C14H14N2O4S (P-1) by r2SCAN+rVV10 => energy above hull 306 meV/atom, cohesive energy 4.86 eV/atom, density 1.52 g/cm³
RbMgPuSe₃ (Cmcm) by r2SCAN+rVV10 => energy above hull 36 meV/atom, cohesive energy 4.08 eV/atom, density 5.38 g/cm³, formation energy with spin-orbit coupling -1.650 eV/atom